Crystal & Case & Functional & Remark & Result \\
\hline
wurtzite gallium nitride & N interstitial adjacent to B incorporated on the Ga sublattice, charge +3, atom: Ga with 4 N at 1.90 to 2.45 Å, 3.3 Å from the defect & r2SCAN ΔSCF & such values missed their lab check, which had only other elements & Ga 2p core-level shift (CLS) referenced to the ideal bulk crystal 1.60 eV; initial-state Ga 2p binding-energy shift with respect to the pristine crystal 1.67 eV; final-state contribution to the Ga 2p core-level shift relative to the perfect crystal -0.07 eV \\
GaN with SiO$_{2}$ films on its polar faces & Ga atom (bonded to 3 N at 1.93 to 1.94 Å; 1.9 Å from the defect's centre; 3.4 Å into the GaN from the interface at the Ga face (0001) of GaN) at an N vacancy (charge +1; 3.9 Å into the GaN from the interface at the Ga face (0001) of GaN) in a stack & HSE06 ΔSCF & atoms' shifts narrowly missed their lab check; one small model of the interface & Ga 2p core-level shift relative to the same atom in the defect-free structure 0.58 eV \\